According to r2SCAN, the (10-11) facet of calcium orthoborate (Ca3(BO3)2) in No. 167 (top layer O, then CaBO, from the bulk band edges) has an ionization energy of 4.0 eV.
According to r2SCAN with HSE06 band edges, a Be-on-Al substitution in cubic aluminum phosphide has an acceptor ionization energy (0/−) of 0.14 eV and a (0/−) CTL below the CBM of 2.15 eV.